Q: What does r²SCAN give for monoclinic Ir-Co-Ni compound Ir$_2$Co$_8$Ni (C2/m, no. 12)?
A: The enthalpy of formation is 0.01 eV atom⁻¹.